Computed values

When rocksalt LaSb (Fm-3m, no. 225) is calculated with PBE, the electronic DOS in a window of about ±0.2 eV centered on the Fermi energy is 0.129 states/eV per atom, the GH is 29.13 GPa, the Hill-averaged Young's modulus is 73.72 GPa, the C11 is 126.7 GPa, the C12 is 15.16 GPa and the C44 is 18.27 GPa.
We ran PBE on FeLi3 (Pm-3m, no. 221) and found that its electronic DOS in a window of about ±0.2 eV centered on the Fermi energy is 1.320 states/eV per atom, its average electron speed at the Fermi level is 1.901 10⁵ m/s, its spin polarization around the Fermi energy is -70.11 % and its maximum local spin moment is 2.903 Bohr magnetons.